Calculated properties

Task: estimate the r2SCAN result for intermetallic LaCo4Sn6 (I-42m).
Answer: sizes of spin moments (with spin-orbit coupling, Co) 0.66 μB and net spin moment (with spin-orbit coupling) 2.22 μB per formula unit

Task: estimate the r2SCAN result for the uranium iron silicide U6Fe16Si7 (Fm-3m).
Answer: sizes of spin moments (with spin-orbit coupling, U) 1.94 μB, sizes of spin moments (with spin-orbit coupling, Fe) 2.37 μB and net spin moment (with spin-orbit coupling) 20.93 μB per formula unit

Task: estimate the r2SCAN result for KMnTeO6 (P312).
Answer: sizes of spin moments (with spin-orbit coupling, Mn) 1.93 μB and net spin moment (with spin-orbit coupling) 2.00 μB per formula unit

Q: What does r2SCAN give for intermetallic Sc3CoAu (Fmmm)?
A: The sizes of spin moments (with spin-orbit coupling, Co) is 0.55 μB.

Task: estimate the r²SCAN+rVV10 result for Ba2Eu2Sb2O (I4/mmm).
Answer: sizes of spin moments (with spin-orbit coupling, Eu) 6.63 μB and net spin moment (with spin-orbit coupling) 13.93 μB per formula unit

Q: What does r2SCAN give for the europium neptunium oxide EuNpO4 (C2/c)?
A: The sizes of spin moments (with spin-orbit coupling, Eu) is 6.03 μB, the sizes of spin moments (with spin-orbit coupling, Np) is 1.53 μB and the net spin moment (with spin-orbit coupling) is 7.85 μB per formula unit.

Task: estimate the r²SCAN+rVV10 result for the potassium manganese telluride K2Mn3Te4 (Ibam).
Answer: sizes of spin moments (with spin-orbit coupling, Mn) 4.23 μB

Q: What does r2SCAN give for NiPt2Au (P4mm)?
A: The sizes of spin moments (with spin-orbit coupling, Ni) is 0.93 μB and the net spin moment (with spin-orbit coupling) is 1.36 μB per formula unit.

Task: estimate the r2SCAN result for intermetallic Ce3Cu4Sn4 (Immm).
Answer: sizes of spin moments (with spin-orbit coupling, Ce) 0.95 μB

Task: estimate the r²SCAN+U result for the barium actinium neptunium oxide Ba2AcNpO6 (P21/c).
Answer: sizes of spin moments (with spin-orbit coupling, Np) 1.72 μB

Task: estimate the r²SCAN+rVV10 result for the lithium protactinium chloride LiPaCl5 (C2/c).
Answer: sizes of spin moments (with spin-orbit coupling, Pa) 0.85 μB

Task: estimate the r2SCAN result for intermetallic Ta2VPt (P42/mmc).
Answer: sizes of spin moments (with spin-orbit coupling, V) 1.48 μB

Task: estimate the r2SCAN result for intermetallic TiMnIrAl (I-4m2).
Answer: sizes of spin moments (with spin-orbit coupling, Mn) 3.62 μB

Q: What does r2SCAN give for the uranium cobalt antimonide U3Co3Sb4 (I-43d)?
A: The sizes of spin moments (with spin-orbit coupling, U) is 1.85 μB, the sizes of spin moments (with spin-orbit coupling, Co) is 1.23 μB and the net spin moment (with spin-orbit coupling) is 2.75 μB per formula unit.

Q: What does r²SCAN+rVV10 give for the cesium silver plutonium bromide Cs2AgPuBr6 (P-3m1)?
A: The sizes of spin moments (with spin-orbit coupling, Pu) is 4.61 μB and the net spin moment (with spin-orbit coupling) is 4.86 μB per formula unit.

Task: estimate the r²SCAN+rVV10 result for C4H10Cl4O2W (Cc).
Answer: sizes of spin moments (with spin-orbit coupling, W) 0.98 μB and net spin moment (with spin-orbit coupling) 1.96 μB per formula unit

Task: estimate the r2SCAN result for ScMgNiIr (F-43m).
Answer: sizes of spin moments (with spin-orbit coupling, Ni) 0.37 μB and net spin moment (with spin-orbit coupling) 0.16 μB per formula unit

Task: estimate the r2SCAN result for the silver chromium uranium selenide Ag2Cr2USe6 (C2/m).
Answer: sizes of spin moments (with spin-orbit coupling, Cr) 3.09 μB, sizes of spin moments (with spin-orbit coupling, U) 1.77 μB and net spin moment (with spin-orbit coupling) 7.91 μB per formula unit

Q: What does r2SCAN give for MnIr3Ga2 (Cmmm)?
A: The sizes of spin moments (with spin-orbit coupling, Mn) is 3.87 μB.

Task: estimate the r²SCAN+U result for MnSnVF6 (P-31c).
Answer: sizes of spin moments (with spin-orbit coupling, Mn) 4.27 μB, sizes of spin moments (with spin-orbit coupling, V) 2.28 μB and net spin moment (with spin-orbit coupling) 2.00 μB per formula unit

Q: What does r2SCAN give for Ti4Sb2N (Pbam)?
A: The sizes of spin moments (with spin-orbit coupling, Ti) is 0.11 μB.

Q: What does r²SCAN+rVV10 give for the lanthanum manganese antimonide La6MnSb2 (P-62m)?
A: The sizes of spin moments (with spin-orbit coupling, La) is 0.37 μB, the sizes of spin moments (with spin-orbit coupling, Mn) is 4.06 μB and the net spin moment (with spin-orbit coupling) is 1.25 μB per formula unit.

Task: estimate the r2SCAN result for the cerium plutonium sulfide Ce2PuS6 (Immm).
Answer: sizes of spin moments (with spin-orbit coupling, Pu) 3.91 μB

Task: estimate the r2SCAN result for the calcium magnesium rhenium nitride Ca2MgReN4 (Pmn21).
Answer: sizes of spin moments (with spin-orbit coupling, Re) 0.26 μB